We ran r2SCAN on HSE06 geometries on Tc on the Ga site in InGaZnO4 (space group P2/m, #10) (Ga and Zn ordered in rows, charge +1, spin 3/2, about Cs symmetry, nucleus: Zn with 4 O at 1.96 to 2.02 Å, 3.41 Å from the atom with the most spin, mean of 2 alike) (remark: the isotropic part lacks core polarization) and found that its isotropic ⁶⁷Zn hyperfine coupling a is 5.69 MHz and its axial ⁶⁷Zn hyperfine coupling b (A∥ = a + 2b) is 0.34 MHz. We ran PBEsol on HSE06 geometries on Ir on Zn's site in wurtzite ZnO (space group P63mc) (charge +1, spin 1, about Cs symmetry, nucleus: Zn with 4 O at 1.96 to 1.99 Å, 3.19 Å from the atom with the most spin, mean of 2 alike) (remark: the isotropic part lacks core polarization) and found that its isotropic ⁶⁷Zn hyperfine coupling a is -1.09 MHz and its axial ⁶⁷Zn hyperfine coupling b (A∥ = a + 2b) is -0.49 MHz.